DFT results

Calculations on a (110) slab of rubidium potassium fluoride RbK₄F₅ [C2/m] (10.8 Å thick film) with DFT-HSE06 yield a surface energy γ of 0.45 J/m².
With PBEsol+DMFT, we obtain for the point defect V_Ni (q = 0) (site 2 of 5) in WNi₁₄Ga intermetallic [P4/mmm] (32 atoms/cell) a max. long-lived d moment (PM state) of 0.369 μB and a largest unscreened (instantaneous) d-shell local moment of 1.051 μB.
Calculations on the strontium hafnium oxide SrHfO₃ [R-3c] with DFT-HSE06 yield a calculated maximum gap around the Fermi energy of 5.759 eV and a calculated energy separation between the highest filled and lowest empty states of 5.759 eV. As measured, SrHfO3 (cubic perovskite, Pm-3m) has a band gap of 6.1 eV.
With DFT (LDA), we obtain for Ti₃TaCu₂ intermetallic [P4/mmm] a N(E) within ~0.4 eV of E_F of 1.194 states/eV per atom.